{"compound": "TaNb4Ni4P4", "space_group": "#87", "method": "r²SCAN", "C16 [GPa]": 0.7}
{"compound": "Sc3RuSi3", "space_group": "C2/m", "method": "r²SCAN", "C44 [GPa]": 86.2, "C55 [GPa]": 67.4, "C66 [GPa]": 86.1, "C15 [GPa]": -4.3, "C25 [GPa]": 1.9, "C35 [GPa]": 11.3}
{"compound": "Cs2Mo7O22", "space_group": "#15", "method": "r²SCAN", "C11 [GPa]": 29.0, "C12 [GPa]": 16.3, "C13 [GPa]": 20.5, "C22 [GPa]": 79.4, "C23 [GPa]": 12.0, "C33 [GPa]": 49.0}
{"compound": "LaMn2C2", "space_group": "#70", "method": "r²SCAN", "C11 [GPa]": 199, "C12 [GPa]": 49.9, "C13 [GPa]": 98.4, "C22 [GPa]": 232, "C23 [GPa]": 47.7, "C33 [GPa]": 223}
{"compound": "ordered LaSe0.2S0.8", "space_group": "#71", "method": "r2SCAN+rVV10", "C11 [GPa]": 137, "C12 [GPa]": 24.3, "C13 [GPa]": 92.2, "C22 [GPa]": 207, "C23 [GPa]": 24.4, "C33 [GPa]": 137}
{"compound": "Pr4MgCo", "space_group": "#216", "method": "r²SCAN", "C11 [GPa]": 55.9, "C12 [GPa]": 29.6, "C44 [GPa]": 19.4}
{"compound": "VNi4Al", "space_group": "#12", "method": "r²SCAN", "C44 [GPa]": 128, "C55 [GPa]": 91.0, "C66 [GPa]": 76.8, "C15 [GPa]": -32.1, "C25 [GPa]": -30.1, "C35 [GPa]": 58.4}
{"compound": "Zr4Fe", "space_group": "#87", "method": "r²SCAN", "C16 [GPa]": 14.7}
{"compound": "HfZr3C2S2", "space_group": "#156", "method": "r²SCAN", "C11 [GPa]": 318, "C12 [GPa]": 91.2, "C13 [GPa]": 106, "C33 [GPa]": 336, "C44 [GPa]": 143, "C14 [GPa]": 1.4}
{"compound": "CoSc2IrO8", "space_group": "#65", "method": "r2SCAN+U", "C11 [GPa]": 422, "C12 [GPa]": 25.6, "C13 [GPa]": 155, "C22 [GPa]": 320, "C23 [GPa]": 91.7, "C33 [GPa]": 332}
{"compound": "CaAg2SnF8", "space_group": "P2/m", "method": "r²SCAN", "C11 [GPa]": 25.9, "C12 [GPa]": 42.5, "C13 [GPa]": 21.3, "C22 [GPa]": 113, "C23 [GPa]": 48.0, "C33 [GPa]": 90.6}
{"compound": "Sb2SeS2", "space_group": "#166", "method": "r2SCAN+rVV10", "C11 [GPa]": 93.8, "C12 [GPa]": 31.8, "C13 [GPa]": 18.5, "C33 [GPa]": 37.3, "C44 [GPa]": 18.1, "C14 [GPa]": -8.3}
{"compound": "CaPt3B", "space_group": "#99", "method": "r²SCAN", "C11 [GPa]": 239, "C12 [GPa]": 147, "C13 [GPa]": 136, "C33 [GPa]": 227, "C44 [GPa]": 21.8, "C66 [GPa]": 107}
{"compound": "Cu2AuGaTe4", "space_group": "#121", "method": "r2SCAN+rVV10", "C11 [GPa]": 67.8, "C12 [GPa]": 61.9, "C13 [GPa]": 55.7, "C33 [GPa]": 73.3, "C44 [GPa]": 16.5, "C66 [GPa]": 24.6}
{"compound": "CrPt9Al2", "space_group": "P4/mmm", "method": "r²SCAN", "C11 [GPa]": 335, "C12 [GPa]": 200, "C13 [GPa]": 194, "C33 [GPa]": 343, "C44 [GPa]": 109, "C66 [GPa]": 115}
{"compound": "Nd4Mg7Ge6", "space_group": "#12", "method": "r²SCAN", "C46 [GPa]": -5.0}
{"compound": "Nb2Pt9Zn", "space_group": "#123", "method": "r²SCAN", "C11 [GPa]": 360, "C12 [GPa]": 204, "C13 [GPa]": 199, "C33 [GPa]": 347, "C44 [GPa]": 124, "C66 [GPa]": 126}
{"compound": "HfCoGe2", "space_group": "#129", "method": "r²SCAN", "C11 [GPa]": 208, "C12 [GPa]": 74.1, "C13 [GPa]": 102, "C33 [GPa]": 196, "C44 [GPa]": 93.0, "C66 [GPa]": 102}
{"compound": "Zr4Zn2O", "space_group": "#12", "method": "r²SCAN", "C44 [GPa]": 81.6, "C55 [GPa]": 72.1, "C66 [GPa]": 96.5, "C15 [GPa]": -1.3, "C25 [GPa]": 3.5, "C35 [GPa]": 1.4}
{"compound": "CuSc2InS4", "space_group": "#63", "method": "r²SCAN", "C11 [GPa]": 123, "C12 [GPa]": 41.0, "C13 [GPa]": 31.9, "C22 [GPa]": 97.4, "C23 [GPa]": 42.0, "C33 [GPa]": 111}
{"compound": "Zr2GaSi", "space_group": "#38", "method": "r²SCAN", "C44 [GPa]": 75.9, "C55 [GPa]": 66.8, "C66 [GPa]": 147}
{"compound": "Sr4YMg5", "space_group": "#123", "method": "r²SCAN", "C11 [GPa]": 33.6, "C12 [GPa]": 19.6, "C13 [GPa]": 18.8, "C33 [GPa]": 32.6, "C44 [GPa]": 23.7, "C66 [GPa]": 24.8}
{"compound": "La3P2S", "space_group": "#71", "method": "r2SCAN+rVV10", "C44 [GPa]": 33.6, "C55 [GPa]": 80.5, "C66 [GPa]": 34.1}
{"compound": "Zr3Mo", "space_group": "#44", "method": "r²SCAN", "C11 [GPa]": 195, "C12 [GPa]": 84.1, "C13 [GPa]": 71.4, "C22 [GPa]": 154, "C23 [GPa]": 90.4, "C33 [GPa]": 172}